[DFT-PBEsol] Co3NiSi8 (cobalt nickel silicide) in Pm-3m, biaxially strained by +3% in the (110) plane: electron-phonon coupling constant λ = 0.353, electrons' mean free path at 300 K = 11.50 nm
[hybrid DFT (HSE06)] intermetallic MoCr7 in I4/mmm: volume = 12 Å³ per atom
[DFT (r2SCAN)] intermetallic WMoCoAl in F-43m: lowest optical phonon at the zone centre (negative if imaginary) = 163.6 cm⁻¹
[GAM] Hg3SSe2 in P3m1, -2.4% [11-20] uniaxial strain: lowest optical phonon at the zone centre (negative if imaginary) = 16.52 cm⁻¹